Calculations on the reaction O-H* + Hf(NEtMe)4 → O-Hf(NEtMe)3* + HNEtMe (Hf(NEtMe)4 = tetrakis(ethylmethylamido)hafnium) at a full inhibitor layer of acetylacetone (enol) (bound by Hacac + OH* → C5H7O2* + H2O; 3.3 per nm²), less one molecule per cell, on amorphous HfO2 with 6.7 OH per nm² (1.19 nm² cell) with optB88-vdW//r2SCAN+rVV10 (remark: not checked against measurements; crowded by its periodic images; one patch of a glass that a learned potential made) yield an energy barrier with respect to the adsorbed state of 1.69 eV.
Calculations on the reaction BuSH → SBu* + H* (by S-H scission, opening one of the surface's Si-O bonds; BuSH = butanethiol) on amorphous SiO2 surface with an OH density of 4.1 nm⁻² (1.45 nm² cell) with optB88-vdW//r2SCAN+rVV10 (remark: r2SCAN+rVV10 missed its lab check on barriers; a lower path may exist; one patch of a glass that a learned potential made; the slab has a lower form) yield an energy barrier with respect to the adsorbed state of 1.60 eV and an energy of the transition state with respect to the separated reactants of 0.45 eV.